{"compound": "diamond cubic silicon", "system": "Si self-interstitial complexed with a Ge substitutional (Si_i–Ge_Si), charge -1, spin 1/2, about Cs symmetry, nucleus: Si with 4 Si at 2.35 to 2.36 Å, 4.33 Å from the atom with the most spin, mean of 2 alike", "method": "DD-PBE0 on HSE06 geometries", "remark": "probably depends on the cell's size; sensitive to the k-mesh", "integrated spin magnetization in the atom's Voronoi volume [electrons]": 0.025}
{"compound": "Zr3Al2", "space_group": "P42/mnm", "system": "r2SCAN structure", "method": "r2SCAN + SOC + Boltzmann transport with a constant mean free path", "remark": "not checked against measurements", "orbital MR (B ⊥ I, Bλ = 100 T nm, three-axis average) [%]": 4.4, "orbital MR (B ⊥ I, Bλ = 1000 T nm, three-axis average) [%]": 80, "longitudinal orbital MR (three-axis average, field × mean free path = 100 T nm) [%]": 1.7, "longitudinal orbital MR (three-axis average, field × mean free path = 1000 T nm) [%]": 20}